Simulation summary

formula; case; functional; remark; result
SiH2F2 on the Si-terminated (110) surface of Mo5Si3; -; detailed balance with unit sticking on r2SCAN+rVV10//rev-vdW-DF2; the same calculation in rev-vdW-DF2 missed its lab check on binding energies; "desorption rate constant at 200 °C, log10(k/s⁻¹) 2.3; desorption rate constant at 300 °C, log10(k/s⁻¹) 4.8; desorption rate constant at 400 °C, log10(k/s⁻¹) 6.5"
wurtzite AlN; Y-vacancy pair (Y_Al–V_Al), charge -1, spin 1, about Cs symmetry, nucleus: Al with 4 N at 1.86 to 1.90 Å, 1.86 Å from the atom with the most spin, mean of 2 alike; DD-PBE0 on HSE06 geometries; -; ∫(ρ↑ − ρ↓) dV over the atom's Voronoi cell 0.000 electrons